Computed values

When an In atom (neighbours O at 2.03, 2.12, 2.12, 2.25 and 2.31 Å; nearest metal Ga at 2.99 Å; 2.46 Å from the defect) at an O vacancy (charge +2; the missing O was bonded to 3 In and 1 Ga; nearest metals In at 2.4 Å, In at 2.5 Å, In at 2.5 Å, Ga at 2.5 Å and Ga at 3.2 Å) in amorphous In-Ga-Zn oxide (In:Ga:Zn = 1:4:1) is calculated with r2SCAN ΔSCF (remark: not checked against measurements; a learned potential made the glass; includes a lasting rearrangement of the glass; without the cell's charged background, about 0.2 eV higher per unit of positive charge), the In 3d BE shift vs. mean In BE of the defect-free film is 0.18 eV. When an In atom (neighbours O at 2.06, 2.07, 2.29, 2.40 and 2.49 Å; H at 1.83 Å; nearest metal Ga at 2.99 Å; 1.83 Å from the defect) at interstitial H (charge -1; as H on metal; nearest metals In at 1.8 Å, In at 2.3 Å, In at 2.7 Å, In at 3.0 Å and Ga at 3.2 Å) in amorphous In-Ga-Zn oxide (In:Ga:Zn = 3:1:1) is calculated with HSE06 ΔSCF on r2SCAN geometries (remark: not checked against measurements; a learned potential made the glass; usually not the lowest form at this charge; without the cell's charged background, about 0.2 eV higher per unit of positive charge), the In 3d BE shift vs. mean In BE of the defect-free film is -0.20 eV. We ran HSE06 ΔSCF on r2SCAN geometries on an In atom (with a share of the trapped electrons; neighbours O at 2.11, 2.18 and 2.20 Å; nearest metal Zn at 2.90 Å; 1.57 Å from the defect) at an O vacancy (charge 0; the missing O was bonded to 2 In and 2 Zn; nearest metals In at 1.6 Å, Zn at 1.9 Å, In at 2.2 Å, Zn at 2.7 Å and In at 3.8 Å) in amorphous InZnO_x (In/Zn = 5/1) (remark: not checked against measurements; a learned potential made the glass; it may ionize in a larger cell) and found that its In 3d BE shift vs. mean In BE of the defect-free film is -0.21 eV. We ran r2SCAN ΔSCF on an In atom (with a share of the trapped electrons; neighbours O at 2.01, 2.16 and 2.19 Å; nearest metal In at 2.74 Å; 4.03 Å from the defect) at interstitial H (charge -1; as a hydroxyl; nearest metals In at 2.6 Å, In at 2.7 Å, In at 2.7 Å, In at 3.0 Å and In at 3.1 Å) in amorphous In-Ga-Zn-O (In:Ga:Zn = 4:1:1) (remark: not checked against measurements; a learned potential made the glass; it may ionize in a larger cell; metals trap two of the electrons, and in HSE06 such forms are almost never as stable as charge +1; without the cell's charged background, about 0.2 eV higher per unit of positive charge) and found that its In 3d BE shift vs. mean In BE of the defect-free film is -0.68 eV. We ran PBEsol ΔSCF on r2SCAN geometries on the Be-O pair (Be(In)–O(P)) in InP (charge 0, atom: In with 1 O at 2.18 Å and 3 P at 2.56 to 2.58 Å, 2.2 Å from the defect) (remark: such values missed their lab check, which had only other elements; one k-point can split like atoms by about 0.3 eV) and found that its ΔBE(In 3d) vs. defect-free bulk is 0.20 eV. When an In atom (neighbours O at 2.04, 2.07, 2.19, 2.19 and 2.30 Å; nearest metal In at 3.01 Å; 3.29 Å from the defect) at an O vacancy (charge +2; the missing O was bonded to 3 In; nearest metals In at 2.3 Å, In at 2.4 Å, In at 3.3 Å, In at 3.4 Å and In at 4.0 Å) in amorphous In2O3 is calculated with HSE06 ΔSCF on r2SCAN geometries (remark: not checked against measurements; a learned potential made the glass; includes a lasting rearrangement of the glass; without the cell's charged background, about 0.2 eV higher per unit of positive charge), the In 3d BE shift vs. mean In BE of the defect-free film is 0.27 eV. We ran r2SCAN ΔSCF on an In atom (with a share of the trapped electrons; neighbours O at 2.07, 2.19, 2.39, 2.43 and 2.49 Å; nearest metal Ga at 2.71 Å; 2.65 Å from the defect) at interstitial H (charge -1; as a hydroxyl; nearest metals Ga at 2.3 Å, Ga at 2.4 Å, In at 2.6 Å, In at 2.8 Å and Ga at 3.0 Å) in amorphous In-Ga oxide (In:Ga = 2:1) (remark: not checked against measurements; a learned potential made the glass; it may ionize in a larger cell; metals trap two of the electrons, and in HSE06 such forms are almost never as stable as charge +1; includes a lasting rearrangement of the glass; without the cell's charged background, about 0.2 eV higher per unit of positive charge) and found that its In 3d BE shift vs. mean In BE of the defect-free film is -0.59 eV. When an In atom (bonded to 5 O at 2.07 to 2.48 Å and 1 N at 2.12 Å; bonded to the added N; 0.3 Å into the amorphous InGaZnO4 from the interface) at an O vacancy with added N (charge +1; 1.6 Å into the amorphous SiO2 from the interface) in a stack of a-SiO₂/a-InGaZnO₄ stack (model 2) is calculated with r2SCAN ΔSCF on HSE06 geometries (remark: atoms' shifts narrowly missed their lab check; one small model of the interface), the defect-induced shift in the In 3d binding energy of the same atom is 0.28 eV.